Compound  Symmetry  Case  Theory  Energy relative to the unstrained cell [meV/atom]  Mean in-plane stress, positive in tension [GPa]
delafossite CuInO2  R-3m  -2% biaxial strain in the (0001) plane  PET-OMat-S+D3(BJ) (machine-learned potential)  6.365  -3.697
Cs2HgF4  I4/mmm  +3% biaxial strain in the (001) plane, other dimensions held  PBE+D3(BJ)  9.570  2.095
Mg$_2$ZnO$_3$  #139  (001) plane strained biaxially by +0.75%  GGA-PBE  0.670  1.924
ordered Hf$_{0.8}$Zr$_{0.2}$Se$_2$  #164  under biaxial strain of -2.4% in the (0001) plane, other dimensions fixed  r2SCAN+D3(BJ)  14.77  -4.023